orthorhombic GaSc4Te in Pnma, #62 was studied in DFT-r2SCAN, where its formation energy equals -0.7 eV per atom.
monoclinic potassium heptafluoroprotactinate(V) (K2PaF7) in C2/c, #15 was studied in r²SCAN+rVV10, where its formation energy equals -3.8 eV per atom.
cubic IrBiTe in P213, #198 was studied in DFT-r2SCAN, where its formation energy equals -0.3 eV per atom.
Within DFT-HSE06, zinc-blende gallium arsenide is found to have a formation energy of -0.5 eV per atom. Experiment gives it a formation enthalpy of -17 kcal/mol (298 K).
orthorhombic Al2MgGeN4 in Pmn21, #31 was studied in r²SCAN+rVV10, where its formation energy equals -1.2 eV per atom.
Within DFT-r2SCAN, Fe5Co6Si in Immm is found to have a formation energy of -0.3 eV per atom.
Ag2O3 in Fdd2 was studied in r²SCAN+rVV10, where its formation energy equals -0.1 eV per atom. In experiments on it, the formation enthalpy is 33.89 kJ/mol.
Within DFT-r2SCAN, UCoSn in P-62m is found to have a formation energy of -0.2 eV per atom.